Calculated properties

An O atom (bonded to 1 In, 1 Ga and 2 Zn; 3.69 Å from the defect) at interstitial H (charge -1; as a hydroxyl; nearest metals In at 2.6 Å, In at 2.6 Å, Ga at 2.7 Å, Ga at 2.8 Å and In at 2.8 Å) in underdense amorphous InGaZnO₄ of density 5.24 g/cm³ was studied in DFT (r2SCAN) (remark: such values missed their lab check; a learned potential made the glass; metals trap two of the electrons, and in HSE06 such forms are almost never as stable as charge +1), where its quadrupole coupling C_Q of ¹⁷O equals -1.92 MHz and its field-gradient asymmetry η equals 0.83. Within ωB97M-V/SMD//B3LYP-D4, the aqueous reaction CH3C(O)OOH + H14Si9 (SMILES [SiH2]1[SiH]2[SiH2][SiH]3[SiH2][SiH]1[SiH2][SiH]3[SiH2]2) → CH3COOH + H14OSi9 (SMILES O[Si]12[SiH2][SiH]3[SiH2][SiH]([SiH2][SiH]1[SiH2]3)[SiH2]2) (1 M undissociated species in pure water, implicit solvent only) (remark: checked against only a few measurements) is found to have a Gibbs energy of reaction at 25 °C of -397.9 kJ/mol and an electronic energy of reaction of -405.8 kJ/mol. S at the coincidence interface of Ru(0001) with β-Si₃N₄(0001) (Ru-site substitutional solute 0.9 Å off the interface plane, 1 solute per 1.58 nm², 25:3 surface-cell ratio, 30° in-plane rotation, Si₃N₄ under 2.6% and 2.6% strain) was studied in DFT (r2SCAN) (remark: not checked against measurements; an idealized interface, with no sites tried inside the Si3N4), where its segregation energy from a substitutional site in bulk Ru (negative if bound) equals -1.35 eV. polar orthorhombic (Pca21) ZrO2 with Sr on 6.25% of the cation sites and compensating vacancies on 3.12% of the O sites, with the dopants filling adjacent cation planes in turn, normal to the polar phase's c axis (stress-free, Zr30Sr2O62 cell, single domain, axis 1 the long one and 3 along the polarization as counted from fluorite) was studied in DFT-PBEsol (remark: not checked against measurements; functionals disagree widely), where its piezoelectric constant d33 equals -1.1 pm/V and its piezoelectric constant d33,f of a clamped film (along c) equals -3.05 pm/V.